DFT results

According to a mean-field microkinetic model on optB88-vdW//rev-vdW-DF2 (worse than guessing on published processes), thermal ALD of NiSi2 on Si-terminated NiSi2(111) from Ni(Me-amd)2, then SiCl4, then H2 (doses: 10 Pa for 2 s then 100 Pa for 10 s then 100 Pa for 10 s, with 5 s purges, Me-amd: N,N'-dimethylacetamidinate) (remark: this model missed its lab check; growth from the precursor alone may be false; the precursor already loosens a ligand as it lands; the model has no sink for the precursor's carbon, so any that stays limits growth; saturation is unsure, as dense layers rebuild the surface; unlimited, CVD-like growth from an endless supply of gas, off the film's composition, with solid C favoured) has a net Ni GPC at 400 °C of 3.6 atoms/nm² and a net Si GPC at 400 °C of 0.65 atoms/nm².

At the a mean-field microkinetic model on optB88-vdW//rev-vdW-DF2 (worse than guessing on published processes) level, thermal ALD of NiSi on Ni/Si-terminated NiSi(111) from Ni(Me-amd)2, then Si2Cl6, then H2 (doses: 10 Pa for 2 s then 100 Pa for 10 s then 100 Pa for 10 s, with 5 s purges, Me-amd: N,N'-dimethylacetamidinate) (remark: this model missed its lab check; growth from the precursor alone may be false; the precursor already loosens a ligand as it lands; the model has no sink for the precursor's carbon, so any that stays limits growth; unlimited, CVD-like growth from an endless supply of gas, off the film's composition, with solid C favoured) shows a net Ni GPC at 200 °C of 1.6 atoms/nm², a net Si GPC at 200 °C of 0.00 atoms/nm², a net Ni GPC at 300 °C of 100 atoms/nm² and a net Si GPC at 300 °C of 0.00 atoms/nm².

At the a mean-field microkinetic model on rev-vdW-DF2 (worse than guessing on published processes) level, thermal ALD of Ni2Si on Ni-terminated δ-Ni2Si(100) (axes b < a < c) from Ni(EtCp)2, then SiHCl3, then H2 (doses: 10 Pa for 2 s then 100 Pa for 10 s then 100 Pa for 10 s, with 5 s purges) (remark: this model missed its lab check; growth from the precursor alone may be false; the model has no sink for the precursor's carbon, so any that stays limits growth; by-products leave only because the model's crowding weakens their binding; unlimited, CVD-like growth from an endless supply of gas, with solid C favoured) shows a net Ni GPC at 200 °C of 0.34 atoms/nm² and a net Si GPC at 200 °C of 0.24 atoms/nm².